{"compound": "tetragonal MnNi6Zn", "space_group": "P4/mmm, #123", "system": "copper substituting for zinc, substituted fraction x = 1/4", "method": "r2SCAN", "average DOS within approximately ±0.4 eV of the Fermi level [states/eV per atom]": 0.737, "electron spin polarization in an energy window around EF [%]": -46.43, "net spin magnetization integrated over the cell [Bohr magnetons]": 27.37, "largest local spin magnetic moment μ_spin [Bohr magnetons]": 3.577}
{"compound": "orthorhombic Y5PtSe4", "space_group": "Fmmm, #69", "method": "PBEsol", "average DOS within approximately ±0.4 eV of the Fermi level [states/eV per atom]": 0.542}
{"compound": "orthorhombic Th2Al2C3", "space_group": "Pnnm, #58", "system": "zirconium substituting for thorium, substituted fraction x = 1/8", "method": "r2SCAN+SOC", "average DOS within approximately ±0.4 eV of the Fermi level [states/eV per atom]": 0.126}
{"compound": "CaPtNiGe2", "space_group": "F222", "method": "HSE06", "average DOS within approximately ±0.4 eV of the Fermi level [states/eV per atom]": 0.446}
{"compound": "orthorhombic Sc6IrAg5", "space_group": "Immm, #71", "system": "neutral iridium antisite on the scandium site (next to 6 Ag, 2 Ir and 6 Sc), 24-site supercell", "method": "PBEsol", "average DOS within approximately ±0.4 eV of the Fermi level [states/eV per atom]": 0.699}
{"compound": "tetragonal Pt4InP", "space_group": "P4/mmm, #123", "system": "neutral phosphorus antisite on the indium site, 24-site supercell", "method": "PBEsol", "average DOS within approximately ±0.4 eV of the Fermi level [states/eV per atom]": 0.335}
{"compound": "orthorhombic Sc5In2Al", "space_group": "Fmmm, #69", "system": "zinc substituting for aluminum, substituted fraction x = 1/4", "method": "HSE03", "average DOS within approximately ±0.4 eV of the Fermi level [states/eV per atom]": 0.861}
{"compound": "NbTa4Mo", "space_group": "P-1", "method": "PBEsol", "average DOS within approximately ±0.4 eV of the Fermi level [states/eV per atom]": 1.050}
{"compound": "BaRu4Sb12", "space_group": "Im-3", "system": "Os substituting for Ru, 1 in 8", "method": "r2SCAN", "average DOS within approximately ±0.4 eV of the Fermi level [states/eV per atom]": 0.649}
{"compound": "V2CrB6", "space_group": "P6/mmm", "method": "PBEsol", "average DOS within approximately ±0.4 eV of the Fermi level [states/eV per atom]": 0.451, "electron spin polarization in an energy window around EF [%]": 11.87, "largest local spin magnetic moment μ_spin [Bohr magnetons]": 0.945}
{"compound": "rhombohedral Mn2Co4AlGe", "space_group": "R-3m, #166", "system": "magnesium substituting for manganese, substituted fraction x = 1/8", "method": "WC", "average DOS within approximately ±0.4 eV of the Fermi level [states/eV per atom]": 0.570, "electron spin polarization in an energy window around EF [%]": 60.75, "net spin magnetization integrated over the cell [Bohr magnetons]": 31.12, "largest local spin magnetic moment μ_spin [Bohr magnetons]": 2.907}
{"compound": "trigonal Ca2Pd6Ge3", "space_group": "P31m, #157", "system": "neutral vacant palladium site (10-fold site), 33-site supercell", "method": "r2SCAN", "average DOS within approximately ±0.4 eV of the Fermi level [states/eV per atom]": 0.462}